| Compound | Space group | System | Theory | Result |
|---|---|---|---|---|
| Pt2NiCu2Al5 | Cm | - | DFT (r2SCAN) | density of states within about 0.2 eV of the Fermi level 0.260 states/eV per atom |
| TiNbW2Al12 | Pmmm | +1% [100] uniaxial strain | DFT (r2SCAN) | longest distance from Al to its first shell of neighbours 2.863 Å; mean transverse strain -0.287 % |
| ZrTi4Se10 | P-3m1 | - | rVV10 | density of states within about 0.4 eV of the Fermi level 0.399 states/eV per atom |
| Nb3VAs4Te4 | C2 | - | DFT (PBEsol) | volume 20.1 Å³ per atom |
| RbUF6 | R-3 | - | SevenNet-0 (machine-learned potential) | shear modulus (Hill average) 6.05 GPa; Young's modulus (Hill average) 15.62 GPa; elastic constant C11 26.64 GPa; elastic constant C12 11.83 GPa; elastic constant C13 3.80 GPa; elastic constant C33 22.40 GPa |
| MgCd5S6 | C222 | - | DFT (r2SCAN) | volume 24.9 Å³ per atom |
| NiTaF6 | C2/m | - | DFT-LDA | largest spin moment on one atom 1.006 μB |
| C10H22MnN4O16P4 | P-1 | at 7.5 GPa | SOGGA | net moment 0.09 μB per atom |